DFT results

r²SCAN ΔSCF on r²SCAN+rVV10 geometries predicts that a Si atom (in C2H6NSi; bonded to N, and to 3 Ru of the surface) of reacted SiH3(NMe2) (split into C2H7NSi (on Ru) and 2 × H (on Ru)) on O(2×2)/Ru(0001) surface with hcp-site O at 1/4 ML coverage (adsorption density 0.99 nm⁻²) (remark: not checked against measurements; other products may be lower) has a core-level Si 2p3/2 binding-energy shift (relative to Si bonded to 3 H and N in gaseous SiH3(NMe2), after adding the adsorbate-free surface's work function) of -1.72 eV, an initial-state part of the Si 2p3/2 shift (relative to Si bonded to 3 H and N in gaseous SiH3(NMe2), after adding the adsorbate-free surface's work function) of 1.73 eV and a final-state (screening) part of the Si 2p3/2 shift (relative to Si bonded to 3 H and N in gaseous SiH3(NMe2), after adding the adsorbate-free surface's work function) of -3.45 eV. ωB97M-V//ωB97X-D3(BJ) predicts that the gas-phase dissociation IrMe(CO)4⁺ → Ir(CO)4⁺ + CH3 (remark: not checked against measurements) has a dissociation energy at 0 K of 1.22 eV. HSE06 on r²SCAN geometries gives an In atom (bonded to 6 O; 2.72 Å from the defect) at an O vacancy holding one H (charge +1; as H on metal; the missing O was bonded to 3 In and 1 Ga; nearest metals In at 2.2 Å, Ga at 2.3 Å, In at 2.3 Å, In at 2.7 Å and Ga at 3.6 Å) in amorphous form of InGaZnO₄ (remark: such values missed their lab check, which had only other elements; a learned potential made the glass) a ¹¹⁵In quadrupole coupling C_Q (eQV_zz/h) of 234 MHz. r2SCAN predicts that Si (elemental silicon) (Fd3̄m, cubic) (relaxed shear on the (111) plane in the [112̄] direction at a fixed hydrostatic pressure of −2 GPa, stress and strain measured from equilibrium at that pressure) has a shear component of the Cauchy stress at an imposed shear strain of 21% of 8.35 GPa, a shear component of the Cauchy stress at an imposed shear strain of 24.5% of 8.83 GPa, a shear component of the Cauchy stress at an imposed shear strain of 28% of 9.23 GPa, a shear component of the Cauchy stress at an imposed shear strain of 31.5% of 9.52 GPa, a shear component of the Cauchy stress at an imposed shear strain of 35% of 9.58 GPa and a shear component of the Cauchy stress at an imposed shear strain of 38.5% of 9.60 GPa. a collision-limit estimate on PBE0-D3(BJ) predicts that the gas-phase reaction LuH3 → LuH2 + H (remark: not checked against measurements) has a log10 of the upper-bound first-order rate constant (s⁻¹) in the high-pressure limit at 200 °C of -15.3, a log10 of the upper-bound first-order rate constant (s⁻¹) in the high-pressure limit at 300 °C of -9.8 and a log10 of the upper-bound first-order rate constant (s⁻¹) in the high-pressure limit at 400 °C of -5.9. harmonic transition-state theory on optB88-vdW//rev-vdW-DF2 gives Mo(C₂H₄)Br₃* → MoBr₃* + C₂H₄* on Mo(110) (remark: the same calculation in rev-vdW-DF2 missed its lab check on barriers; a lower path, on which other bonds change too, may exist; a reactant or product has no intact minimum; further bonds break past the saddle) a log10(k1/s⁻¹), forward step, T = 200 °C of 3.4, a log10(k1/s⁻¹), forward step, T = 300 °C of 4.9 and a log10(k1/s⁻¹), forward step, T = 400 °C of 6.0. r²SCAN with HSE06 band edges gives boron in an interstitial position (Bᵢ) in GeSi₃ (P4̄m2, tetragonal) (ordered phase of the alloy, optimal growth conditions for incorporation, B chemical potential -0.06 eV relative to its elemental reference) (remark: a lower state may be missing; not checked against measurements) a defect formation energy at the valence band maximum (q = 0) of 4.07 eV, a defect formation energy at the valence band maximum (q = -1) of 4.79 eV and a defect formation energy at the valence band maximum (q = -2) of 6.21 eV. r²SCAN-D4//ωB97X-D3(BJ) gives the gas-phase dissociative electron attachment e⁻ + Zn(OH)(dmap) → Zn(dmap) + OH⁻ (dmap: 1-dimethylamino-2-propoxo) (remark: not checked against measurements) a thermochemical threshold at 0 K of 2.58 eV. r²SCAN+rVV10 gives butylamine adsorbed on clean TiN (100) facet (1.16 nm² surface unit cell) a Δμ per cell on adsorption (positive for positive end outward) of 0.42 e Å, a work function change upon adsorption of -0.66 eV, a ZPE correction to E_ads of 0.05 eV and a harmonic-limit adsorption entropy at 250 °C, 1 bar of -186 J/(mol K). r²SCAN+rVV10//rev-vdW-DF2 gives CH₃C(CH₂)CH₃/RhAl(110) with mixed Al/Rh termination (remark: the same calculation in rev-vdW-DF2 missed its lab check) a binding energy to the surface (negative if bound) of -1.10 eV and a formation energy (reference species: CH₄(g), H₂(g)) of 2.60 eV. PBEsol with a finer k-mesh on r²SCAN+rVV10 geometries gives a T-phase (P4mm) PbTiO₃ (001) layer between two grounded Pt (001) contacts (16 cation planes thick, ending in TiO2 below and PbO above, fcc Pt strained to fit the film, abrupt single-domain model) (remark: not checked against measurements) a Eup − E_down per unit area of -0.93 J/m^2. LDA predicts that La/Ta co-doped tetragonal ZrO₂ (P42/nmc) with 12.5% La and 12.5% Ta on the cation sites (zero external stress, random alloy modelled by one Zr₂₄La₄Ta₄O₆₄ SQS) (remark: the same calculation in r2SCAN+rVV10 missed its lab check; the tetragonal cell is distorted, and is tetragonal only on average) has an average clamped static dielectric constant of 35.0, a smallest eigenvalue of the static εr tensor at zero strain change of 27.1, an intermediate principal static dielectric constant at constant strain of 37.6 and a greatest principal value of the static relative permittivity tensor at zero strain change of 40.2. r2SCAN predicts that diffusion of interstitial molybdenum in Nb₂N (niobium subnitride) (P3̄1m, trigonal) (remark: not checked against measurements; a lower, disordered structure isn't counted) has a migration barrier within the (001) plane of 1.33 eV, an Em (3D) of 1.45 eV and a dissolution energy of Mo at the rate-limiting saddle point (reference: bulk molybdenum) of 7.98 eV. r²SCAN+rVV10 gives BMe3 adsorbed on bare cubic TaN(100), distorted (coverage 0.65 per nm², intact) (remark: the thin slab distorts; the surface is metastable, as it has a lower form) a shortest C(adsorbate)-Ta(surface) bond length of 2.67 Å, a shortest H(adsorbate)-Ta(surface) bond length of 2.25 Å, a shortest B(adsorbate)-N(surface) bond length of 1.61 Å, a largest adsorption-induced change in B-C bond length of 0.095 Å and a largest adsorption-induced change in C-H bond length of 0.024 Å. optB88-vdW//rev-vdW-DF2 gives NCCN adsorbed on the Rh(111) surface (remark: the same calculation in rev-vdW-DF2 missed its lab check) a formation energy relative to NH₃(g), CH₄(g) and H₂(g) of 4.94 eV. transition-state theory on optB88-vdW//r²SCAN+rVV10 predicts that the reaction Si(nPr)Cl3 → SiC3H7* + Cl* + Cl* + Cl* (Si(nPr)Cl3 = trichloro(propyl)silane) on clean W(110) (1.13 nm² periodic slab, gas held at 10 Pa) (remark: r2SCAN+rVV10 missed its lab check on sticking probabilities; a higher saddle may lie on the way; an approximate top, which may be no true saddle; with estimated vibrations) has a log10(r_net / s⁻¹) per site at 150 °C, competing reactions neglected of 4.2, a log10(r_net / s⁻¹) per site at 250 °C, competing reactions neglected of 3.5, a log10(r_net / s⁻¹) per site at 350 °C, competing reactions neglected of 2.8 and a log10(r_net / s⁻¹) per site at 450 °C, competing reactions neglected of 2.3. RPBE//rev-vdW-DF2 gives the Al(N(CH₃)₂)Cl adsorbate on the Al₃Sc(111) slab with a terminating layer of Al and Sc (remark: the same calculation in rev-vdW-DF2 missed its lab check) an E_f [Al(s)/CH₄(g)/NH₃(g)/HCl(g)/H₂(g) references] of 0.43 eV. ωB97M-V//ωB97X-D3(BJ) predicts that the electron-induced heterolytic cleavage RuOF₃ → RuOF₂⁺ + F⁻ in the gas phase (remark: not checked against measurements; a ground state's spin is unsure) has a thermochemical threshold at 0 K of 10.46 eV. r²SCAN+rVV10 gives the reaction Si-O + NH3 → Si-NH2 + H-O of one molecule with one Si-O bond in Si₂₂C₂₂O₃₃H₆₆ supercell representing low-k OSG (SiCOH) with one terminal methyl per Si (product of the attack on Si with 3 O and 1 C neighbours, at one 1.63 Å bond chosen for a low-lying transition state, the departing O joined to 2 Si at 140° to the bond) (remark: the glass is a bond-switching model) a distance between the attacked Si and the leaving O of 3.41 Å, a separation between the Si under attack and the incoming molecule's N of 1.72 Å, a d(N_molecule–H_transferred) of 1.82 Å and a separation between the departing oxygen and the hydrogen being transferred of 0.99 Å. rev-vdW-DF2//PBE0-D3(BJ) gives the gas-phase reaction SiCl3N(C(CH3)(NCH(CH3)2))(CH(CH3)2) → SiCl3N(C(CH3)(NCH(CH3)2))(CHCH3) + CH3 (remark: not checked against measurements) an enthalpy change for the reaction at 298 K of 297.0 kJ mol⁻¹. PBE0-D3(BJ)//ωB97X-D3(BJ) gives the gas-phase dissociative ionization e⁻ + GaCl2(Me-amd) → GaCl2 + Me-amd⁺ (rearranged) + 2 e⁻ (Me-amd: N,N'-dimethylacetamidinato) (remark: not checked against measurements) a thermochemical threshold at 0 K of 12.20 eV. HSE06 gives N-decorated O vacancy near the interface of amorphous HfO₂ on amorphous InGa₃Zn₂O₈ (0.2 Å deep in a-HfO₂, measured from interface 1) (remark: one site in one model; this method missed its lab check) an isotropic N-14 hyperfine coupling constant of the atom with the largest spin density, charge state +2 of 34.3 MHz. RPBE//rev-vdW-DF2 gives the reaction Mo(N(CH3)2)2* → Mo(N(CH3)2)* + N(CH3)2* on Si-terminated tetragonal MoSi2(112) (remark: no saddle was found on the path) a peak energy of the proposed reaction pathway with respect to the adsorbed reactant of 0.99 eV. ωB97M-V//PBE0-D3(BJ) gives the gas-phase reaction Rh(EtCp)(cod) → RhH(cod) + cyclo[C(CHCH3)CHCHCHCH] (cod: 1,5-cyclooctadiene) (remark: not checked against measurements) an enthalpy change for the reaction at 298 K of 321.5 kJ mol⁻¹. ωB97X-D3(BJ) predicts that gaseous Sn(vinyl)⁻ (triplet, anion of: vinyltin) has a ZPE correction of 1.089 eV, a lowest normal-mode frequency (harmonic) of 215 cm^-1 and an ω_max (harmonic) of 3143 cm^-1. rev-vdW-DF2 gives CH on CoSi₂(111) with Si termination and an O precoverage of 8.1 per nm² (1.12 nm² surface supercell) (remark: the surface itself rearranges; the layer rearranges into a lower form than its reference; an adsorbed state may be short-lived; the layer has a lower arrangement that the search missed; the search may have missed a lower arrangement of the layer; may include a further rebuilding of the surface) a shortest adsorbate-to-substrate C–Si bond distance of 1.84 Å, a shortest adsorbate-to-substrate C–Co bond distance of 2.00 Å and a length of the C–H bond in the adsorbed state of 1.10 Å. r2SCAN predicts that V_O in amorphous In-Ga-Zn-O (In:Ga:Zn = 1:2:1 at. ratio) (mean for O sites with a first coordination shell of 2 In, 1 Ga and 1 Zn) (remark: a learned potential made the glass; not checked against measurements) has a relative site energy versus the average O site (q = +2) of -0.21 eV. r2SCAN predicts that LaPdGa₆ (P4/mmm, tetragonal) (DFT-r2SCAN optimised crystal structure) has a Sharvin conductance per unit area through the (001) plane of 0.281 ×10¹⁵ S/m², a Sharvin conductance per unit area through the (100) plane of 0.488 ×10¹⁵ S/m², a Sharvin conductance per unit area through the (110) plane of 0.468 ×10¹⁵ S/m², a Sharvin conductance per unit area through the (101) plane of 0.459 ×10¹⁵ S/m² and a Sharvin conductance per unit area through the (111) plane of 0.453 ×10¹⁵ S/m². r²SCAN+rVV10 predicts that the reaction O-H* + MoCl5 → O-MoCl4* + HCl at a full inhibitor layer of butylphosphonic acid (bound by BuPO3H2 + OH* → PC4H10O3* + H2O; 4.5 per nm²), less one molecule per cell, on hydroxylated m-ZrO₂(1̄11) slab carrying 4.5 bridging OH per nm² (1.33 nm² surface unit cell) (remark: an unconfirmed saddle; the reference layer relaxed to a lower form) has a reacting H-Cl distance at the transition state of 1.51 Å, a reacting Mo-O distance at the transition state of 1.84 Å, a reacting O-H distance at the transition state of 1.28 Å and a reacting Mo-Cl distance at the transition state of 2.68 Å. transition-state theory on optB88-vdW//r²SCAN+rVV10 predicts that the reaction C-H* + RuO4 → C-(RuO4·H)* at a full inhibitor layer of acetic acid (bound by AcOH + OH* → C2H3O2* + H2O; 0.7 per nm²) on methylated a-SiO₂ slab modeling SiOCH, bearing 2.8 Si-CH₃ groups and 1.4 OH groups per nm² (1.45 nm² periodic slab, gas held at 10 Pa) (remark: not checked against measurements; one patch of a glass that a learned potential made; the slab may have a lower form; with estimated vibrations) has an Arrhenius activation energy Ea with the adsorbed state as initial state, T = 250 °C of 1.22 eV, a log10 k_fwd (k_fwd in s⁻¹, adsorbed reactant) at 250 °C of 0.0, a log10(k_rev/s⁻¹) at 250 °C of 0.6 and a log10 of the forward rate per site in s⁻¹ at 250 °C, ignoring the reverse reaction of -5.5. PBEsol on r²SCAN+rVV10 geometries gives perovskite SrTiO3 with 1 Ba for Sr in 4 formula units ((111) film at 0% biaxial strain, space group Pm, pseudocubic axes a ≤ b ≤ c) (remark: not checked against measurements; for one orientation of the dopants) a ⟨Z*aa⟩ of Ti of 7.00 e, a mean Born effective charge Z*bb of Ti of 6.87 e, an average c-axis Born charge of titanium of 6.87 e, a ⟨Z*aa⟩ of O of -3.20 e, a mean Born effective charge Z*bb of O of -3.16 e and an average c-axis Born charge of oxygen of -3.16 e. LAK on r²SCAN geometries gives a Ga atom (bonded to 4 O; to 5 O without the defect; 3.71 Å from the defect) at an O vacancy (charge +2; the missing O was bonded to 1 Ga and 3 Zn; nearest metals Zn at 2.0 Å, Zn at 2.3 Å, Zn at 2.5 Å, Ga at 3.2 Å and Ga at 3.2 Å) in amorphous Ga-Zn-O with Ga:Zn = 1:1 (remark: such values missed their lab check; a learned potential made the glass; includes a lasting rearrangement of the glass) a nuclear quadrupole coupling constant C_Q of ⁷¹Ga of -28.2 MHz.